{"formula": "amorphous In-Ga-Zn oxide (In:Ga:Zn = 2:3:1)", "case": "In atom (bonded to 6 O; to 5 O without the defect; 2.99 Å from the defect) at interstitial H (charge +1; as a hydroxyl; nearest metals Zn at 2.3 Å, Zn at 2.4 Å, Ga at 2.4 Å, Ga at 2.5 Å and In at 3.0 Å)", "xc": "HSE06 on r2SCAN geometries", "remark": "such values missed their lab check, which had only other elements; a learned potential made the glass; the sign means little, as η is near 1", "QCC C_Q for In-115 [MHz]": 137}
{"formula": "indium zinc oxide (amorphous, 2 In per 1 Zn)", "case": "In atom (bonded to 5 O; 3.56 Å from the defect) at an O vacancy (charge +2; the missing O was bonded to 3 In; nearest metals In at 2.0 Å, In at 2.3 Å, Zn at 3.3 Å, In at 3.3 Å and In at 3.6 Å)", "xc": "r²SCAN", "remark": "such values missed their lab check, which had only other elements; a learned potential made the glass; the structure isn't a minimum in HSE06; includes a lasting rearrangement of the glass", "QCC C_Q for In-115 [MHz]": 125, "electric-field-gradient (EFG) asymmetry η": 0.78}
{"formula": "indium zinc oxide (amorphous, 5 In per 1 Zn)", "case": "In atom (bonded to 5 O; to 4 O without the defect; 2.67 Å from the defect) at interstitial H (charge -1; as a hydroxyl; nearest metals Zn at 2.5 Å, In at 2.6 Å, In at 2.6 Å, In at 2.7 Å and In at 3.1 Å)", "xc": "r²SCAN", "remark": "such values missed their lab check, which had only other elements; a learned potential made the glass; it may ionize in a larger cell; metals trap two of the electrons, and in HSE06 such forms are almost never as stable as charge +1; includes a lasting rearrangement of the glass", "QCC C_Q for In-115 [MHz]": -191, "electric-field-gradient (EFG) asymmetry η": 0.47}
{"formula": "a-In₂O₃", "case": "In atom (bonded to 5 O; 2.87 Å from the defect) at interstitial H (charge +1; as a hydroxyl; nearest metals In at 2.6 Å, In at 2.7 Å, In at 2.8 Å, In at 2.9 Å and In at 2.9 Å)", "xc": "LAK on r2SCAN geometries", "remark": "such values missed their lab check, which had only other elements; a learned potential made the glass", "QCC C_Q for In-115 [MHz]": 342}
{"formula": "In-Ga-Zn oxide (amorphous, 3:1:1 metal atomic ratio)", "case": "In atom (with a share of the trapped electrons; neighbours O at 2.09, 2.10 and 2.11 Å; nearest metal In at 2.74 Å; 1.82 Å from the defect) at an O vacancy (charge 0; the missing O was bonded to 3 In and 1 Zn; nearest metals In at 1.8 Å, In at 2.1 Å, Zn at 2.4 Å, In at 2.4 Å and Ga at 2.9 Å)", "xc": "HSE06 on r2SCAN geometries", "remark": "such values missed their lab check, which had only other elements; a learned potential made the glass", "QCC C_Q for In-115 [MHz]": -217, "electric-field-gradient (EFG) asymmetry η": 0.56}
{"formula": "a-InGaZnO₄", "case": "In atom (bonded to 6 O; 3.71 Å from the defect) at an O vacancy with one H 2.3 Å away (charge +1; as H on metal; the missing O was bonded to 1 In, 1 Ga and 2 Zn; the metals nearest to the vacant site are Ga at 2.0 Å, Zn at 2.2 Å, Zn at 2.4 Å, In at 3.0 Å and Ga at 3.1 Å)", "xc": "HSE06 on r2SCAN geometries", "remark": "such values missed their lab check, which had only other elements; a learned potential made the glass", "QCC C_Q for In-115 [MHz]": -163}
{"formula": "amorphous In-Ga oxide (In:Ga = 1:1)", "case": "In atom (bonded to 6 O at 2.08 to 2.30 Å), defect-free, quenched sample 6", "xc": "r²SCAN", "remark": "such values missed their lab check, which had only other elements; a learned potential made the glass", "QCC C_Q for In-115 [MHz]": 262, "electric-field-gradient (EFG) asymmetry η": 0.64}
{"formula": "In-Ga-Zn oxide (amorphous, 3:2:1 metal atomic ratio)", "case": "In atom (bonded to 6 O at 2.06 to 2.21 Å), pristine, quenched model 7", "xc": "r²SCAN", "remark": "such values missed their lab check, which had only other elements; a learned potential made the glass", "QCC C_Q for In-115 [MHz]": 138, "electric-field-gradient (EFG) asymmetry η": 0.87}
{"formula": "indium zinc oxide (amorphous, 1 In per 5 Zn)", "case": "In atom (bonded to 5 O; 2.85 Å from the defect) at an O vacancy holding two H (charge +2; as one H on metal and a hydroxyl; the missing O was bonded to 2 In and 2 Zn; nearest metals Zn at 1.9 Å, Zn at 1.9 Å, In at 2.6 Å, In at 2.9 Å and Zn at 3.3 Å)", "xc": "LAK on r2SCAN geometries", "remark": "such values missed their lab check, which had only other elements; a learned potential made the glass", "QCC C_Q for In-115 [MHz]": 248}
{"formula": "indium gallium oxide (amorphous, 1 In per 2 Ga)", "case": "In atom (bonded to 6 O at 2.05 to 2.49 Å), pristine, quenched model 6", "xc": "HSE06 on r2SCAN geometries", "remark": "such values missed their lab check, which had only other elements; a learned potential made the glass", "QCC C_Q for In-115 [MHz]": -161}
{"formula": "In-Ga-Zn oxide (amorphous, 2:1:2 metal atomic ratio)", "case": "In atom (bonded to 4 O and 1 H; to 5 O without the defect; 2.17 Å from the defect) at an O vacancy holding two H (charge +2; as one H on metal and a hydroxyl; the missing O was bonded to 1 In, 1 Ga and 1 Zn; nearest metals Ga at 1.7 Å, In at 2.3 Å, Zn at 2.4 Å, In at 3.3 Å and Zn at 3.4 Å)", "xc": "r²SCAN", "remark": "such values missed their lab check, which had only other elements; a learned potential made the glass", "QCC C_Q for In-115 [MHz]": -263, "electric-field-gradient (EFG) asymmetry η": 0.64}
{"formula": "In-Ga-Zn oxide (amorphous, 2:1:3 metal atomic ratio)", "case": "In atom (bonded to 4 O; to 5 O without the defect; 2.16 Å from the defect) at an O vacancy (charge 0; the missing O was bonded to 2 In and 1 Zn; nearest metals In at 1.7 Å, In at 2.2 Å, Zn at 2.4 Å, In at 3.0 Å and In at 3.1 Å)", "xc": "LAK on r2SCAN geometries", "remark": "such values missed their lab check, which had only other elements; a learned potential made the glass", "QCC C_Q for In-115 [MHz]": -244}
{"formula": "amorphous In-Ga-Zn oxide (In:Ga:Zn = 10:1:1)", "case": "In atom (bonded to 6 O at 2.16 to 2.28 Å), defect-free, quenched sample 7", "xc": "r²SCAN", "remark": "such values missed their lab check, which had only other elements; a learned potential made the glass", "QCC C_Q for In-115 [MHz]": -131, "electric-field-gradient (EFG) asymmetry η": 0.85}
{"formula": "indium gallium oxide (amorphous, 1 In per 5 Ga)", "case": "In atom (bonded to 5 O at 2.08 to 2.13 Å), pristine, quenched model 7", "xc": "HSE06 on r2SCAN geometries", "remark": "such values missed their lab check, which had only other elements; a learned potential made the glass", "QCC C_Q for In-115 [MHz]": 169}
{"formula": "In-Ga-Zn oxide (amorphous, 3:1:2 metal atomic ratio)", "case": "In atom (bonded to 7 O; 2.46 Å from the defect) at an O vacancy holding two H (charge +2; as one H on metal and a hydroxyl; the missing O was bonded to 1 In and 2 Zn; nearest metals Zn at 1.9 Å, Zn at 2.0 Å, In at 2.1 Å, In at 3.3 Å and Ga at 3.4 Å)", "xc": "r²SCAN", "remark": "such values missed their lab check, which had only other elements; a learned potential made the glass", "QCC C_Q for In-115 [MHz]": -97, "electric-field-gradient (EFG) asymmetry η": 0.68}
{"formula": "amorphous In-Ga oxide (In:Ga = 2:1)", "case": "In atom (bonded to 6 O; 3.81 Å from the defect) at an O vacancy (charge 0; the missing O was bonded to 2 In and 1 Ga; nearest metals Ga at 1.6 Å, In at 1.9 Å, In at 2.6 Å, Ga at 3.1 Å and In at 3.6 Å)", "xc": "LAK on r2SCAN geometries", "remark": "such values missed their lab check, which had only other elements; a learned potential made the glass; the sign means little, as η is near 1", "QCC C_Q for In-115 [MHz]": 241}
{"formula": "In-Ga-Zn oxide (amorphous, 1:1:4 metal atomic ratio)", "case": "In atom (bonded to 6 O; 3.90 Å from the defect) at interstitial H (charge -1; as H on metal; nearest metals Zn at 1.6 Å, Zn at 1.7 Å, Ga at 3.0 Å, Ga at 3.1 Å and Zn at 3.6 Å)", "xc": "LAK on r2SCAN geometries", "remark": "such values missed their lab check, which had only other elements; a learned potential made the glass; usually not the lowest form at this charge; the sign means little, as η is near 1", "QCC C_Q for In-115 [MHz]": -224}
{"formula": "indium gallium oxide (amorphous, 3 In per 1 Ga)", "case": "In atom (bonded to 6 O; 3.63 Å from the defect) at an O vacancy (charge 0; the missing O was bonded to 2 In and 2 Ga; nearest metals Ga at 1.5 Å, Ga at 1.7 Å, In at 2.5 Å, In at 2.7 Å and In at 3.6 Å)", "xc": "LAK on r2SCAN geometries", "remark": "such values missed their lab check, which had only other elements; a learned potential made the glass; the sign means little, as η is near 1", "QCC C_Q for In-115 [MHz]": 121}
{"formula": "amorphous In-Ga-Zn oxide (In:Ga:Zn = 1:4:1)", "case": "In atom (bonded to 5 O; 3.39 Å from the defect) at an O vacancy holding two H (charge 0; as two H on metals; the missing O was bonded to 1 In, 1 Ga and 1 Zn; nearest metals Zn at 2.1 Å, Ga at 2.2 Å, In at 2.6 Å, Ga at 2.8 Å and Zn at 3.1 Å)", "xc": "r²SCAN", "remark": "such values missed their lab check, which had only other elements; a learned potential made the glass", "QCC C_Q for In-115 [MHz]": 316, "electric-field-gradient (EFG) asymmetry η": 0.70}
{"formula": "In-Ga-Zn oxide (amorphous, 5:1:6 metal atomic ratio)", "case": "In atom (bonded to 6 O; 3.68 Å from the defect) at an O vacancy holding two H (charge +2; as one H on metal and a hydroxyl; the missing O was bonded to 1 In and 2 Zn; nearest metals Zn at 1.9 Å, Zn at 2.0 Å, In at 2.2 Å, Zn at 2.7 Å and Zn at 3.1 Å)", "xc": "LAK on r2SCAN geometries", "remark": "such values missed their lab check, which had only other elements; a learned potential made the glass", "QCC C_Q for In-115 [MHz]": -75}
{"formula": "In-Ga-Zn oxide (amorphous, 2:1:1 metal atomic ratio)", "case": "In atom (bonded to 6 O; 2.50 Å from the defect) at interstitial H (charge +1; as a hydroxyl; nearest metals In at 2.5 Å, In at 2.5 Å, Ga at 2.5 Å, Ga at 2.5 Å and In at 2.9 Å)", "xc": "HSE06 on r2SCAN geometries", "remark": "such values missed their lab check, which had only other elements; a learned potential made the glass", "QCC C_Q for In-115 [MHz]": 317}
{"formula": "amorphous In-Zn oxide (In:Zn = 1:3)", "case": "In atom (bonded to 6 O; 3.90 Å from the defect) at an O vacancy (charge +2; the missing O was bonded to 1 In and 4 Zn; nearest metals Zn at 2.0 Å, Zn at 2.1 Å, Zn at 2.3 Å, In at 2.4 Å and Zn at 3.0 Å)", "xc": "r²SCAN", "remark": "such values missed their lab check, which had only other elements; a learned potential made the glass; includes a lasting rearrangement of the glass", "QCC C_Q for In-115 [MHz]": -137, "electric-field-gradient (EFG) asymmetry η": 0.61}
{"formula": "indium zinc oxide (amorphous, 1 In per 2 Zn)", "case": "In atom (bonded to 6 O; 3.26 Å from the defect) at interstitial H (charge -1; as H on metal; nearest metals Zn at 1.6 Å, In at 1.8 Å, Zn at 2.4 Å, Zn at 2.9 Å and Zn at 3.1 Å)", "xc": "HSE06 on r2SCAN geometries", "remark": "such values missed their lab check, which had only other elements; a learned potential made the glass; usually not the lowest form at this charge; the sign means little, as η is near 1", "QCC C_Q for In-115 [MHz]": 170}